DFT results

rev-vdW-DF2 run on the reaction SiCl4* → SiCl3* + Cl* on Si-terminated TaSi2(10-12) precovered with 6.5 CH3O per nm², 1.53 nm² cell (remark: the barrier may be too high, as the path starts above the reactants' lowest state; the surface itself rearranges; the layer rearranges into a higher form than its reference, and a lower one may exist; the barrier may be too low, as DFT didn't follow the whole path) finished: Si-Cl distance in the transition state (breaking bond) = 2.37 Å, magnitude of the transition state's imaginary frequency (rigid slab) = 152 cm-1, net Bader charge on the adsorbate in the transition state = -0.57 e, zero-point correction to the forward barrier = -0.05 eV
optB88-vdW//rev-vdW-DF2 run on reaction AlH3(N(CH3)3)* → AlH3* + N(CH3)3* on Al-terminated RuAl(100) precovered with 2.5 Me-amd per nm², 1.61 nm² cell, Me-amd: N,N'-dimethylacetamidinate (remark: the same calculation in rev-vdW-DF2 missed its lab check on clean surfaces' barriers; only an estimate, as no saddle converged; the clean surface's cell may differ in width) finished: energy of the transition state less that on the clean surface, both relative to the gas = 0.09 eV